Simulation summary

Compound; Case; Method; Result
Hf0.5Zr0.5O2 + 3.12 at.% Sr + 6.25 at.% Ta (cation basis), orthorhombic Pbca, antipolar; zero external stress, random alloy modelled by one Zr15Hf14Ta2SrO64 SQS; r2SCAN+rVV10; "effective coordination number of Sr 6.9; mean bond length of Sr 2.387 Å; effective coordination number of O 3.4; mean bond length of O 2.134 Å"
monoclinic (P21/c) Hf0.25Zr0.75O2 with Sr on 6.25% of the cation sites and compensating vacancies on 3.12% of the O sites; stress-free, one quasi-random Zr23Hf7Sr2O62 cell; r2SCAN+rVV10; "effective coordination number of Sr 5.7; mean bond length of Sr 2.415 Å; effective coordination number of Zr 6.5; mean bond length of Zr 2.135 Å; effective coordination number of Hf 6.7; mean bond length of Hf 2.129 Å"